First-principles data

| Crystal | Space group | Case | Theory | Remark | Principal component of A(¹⁷O) with the smallest absolute value [MHz] | Oxygen-17 hyperfine interaction tensor eigenvalue with the middle absolute value [MHz] | ¹⁷O A-tensor eigenvalue of largest magnitude [MHz] | Core spin-polarisation contribution to A_iso(¹⁷O) [MHz] |
|---|---|---|---|---|---|---|---|---|
| alpha-quartz SiO2 | P3_221 | (B_Si–Al_Si) defect complex, charge -1, spin 1/2, about C1 symmetry, nucleus: O with 1 Si at 1.57 Å and 1 Al at 1.70 Å, 2.84 Å from the atom with the most spin | HSE06 | HSE06, which gave the structure, may spread the hole too far | 3.31 | 3.35 | -11.1 | 3.80 |
| corundum (Al2O3) | - | (O_i–C_Al) defect complex, charge +2, spin 1/2, about C1 symmetry, nucleus: O with 1 O at 1.40 Å and 1 C at 1.41 Å, part of the defect, 2.08 Å from the atom with the most spin | HSE06 | - | -139 | -143 | -184 | 8.83 |
| rutile TiO2 | P4_2/mnm | point defect Va_O, charge 0, spin 1, about C1 symmetry, nucleus: O with 3 Ti at 1.87 to 2.03 Å, 2.03 Å from the atom with the most spin, the lower in isotropic coupling's size of 2 such | HSE06 | - | 0.29 | 3.76 | 4.49 | -0.51 |
| beta-Ga2O3 | C2/m | interstitial N, charge +1, spin 1, about Cs symmetry, nucleus: O with 3 Ga at 1.84 to 1.94 Å, 3.4 Å from the atom with the most spin, mean of 2 alike | HSE06 | - | -2.48 | -2.61 | -6.67 | 0.91 |
| baddeleyite (ZrO2) | - | point defect Al_Zr, charge +1, spin 1, about C1 symmetry, nucleus: O with 1 Al at 2.00 Å and 3 Zr at 2.13 to 2.36 Å, 2.89 Å from the atom with the most spin | HSE06 | a lower, rearranged state exists | 0.96 | -1.24 | -9.45 | 3.25 |
| bixbyite In2O3 | Ia-3 | point defect Ni_In, charge 0, spin 1/2, on the In site with 6 O at a mean 2.18 Å, about Ci symmetry, nucleus: O with 1 Ni at 1.96 Å and 3 In at 2.19 to 2.25 Å, 1.96 Å from the atom with the most spin, mean of 2 alike | HSE06 | - | 0.65 | -14.1 | -14.2 | -5.77 |
| InGaZnO4 | P2/m | vacancy of In, Ga and Zn ordered in rows, charge 0, spin 1/2, on the In site with 6 O at a mean 2.19 Å, about C1 symmetry, nucleus: O with 1 O at 1.31 Å, 1 Zn at 2.22 Å and 1 In at 2.39 Å, 1.31 Å from the atom with the most spin | HSE06 | the state is in doubt | 32.9 | 37.7 | -212 | 68.3 |
| ZnO (zinc oxide) | - | (Va_Zn–Va_O) defect complex, charge +1, spin 1/2, about C1 symmetry, nucleus: O with 3 Zn at 1.88 to 1.90 Å, 3.48 Å from the atom with the most spin | HSE06 | - | 0.12 | 0.14 | -9.70 | 2.70 |
| monoclinic HfO2 | P2_1/c | point defect Va_Hf, charge -1, spin 1/2, about C1 symmetry, nucleus: O with 3 Hf at 2.06 to 2.09 Å, 2.89 Å from the atom with the most spin | HSE06 | the state is in doubt | -1.12 | -1.16 | -8.63 | 1.83 |
| Si2N2O | Cmc2_1 | (H_i–N_O) defect complex, charge +1, spin 1/2, about Cs symmetry, nucleus: O with 2 Si at 1.61 to 1.63 Å, 4.97 Å from the atom with the most spin, mean of 2 alike | HSE06 | - | -1.88 | -2.02 | -4.72 | 0.67 |
| HfSiO4 | I41/amd | vacancy of O, charge +1, spin 1/2, about Cs symmetry, nucleus: O with 1 Si at 1.63 Å and 2 Hf at 2.14 to 2.22 Å, 3.47 Å from the atom with the most spin, mean of 2 alike | HSE06 | this charge is never the stable one | -3.46 | -3.58 | -11.2 | 1.85 |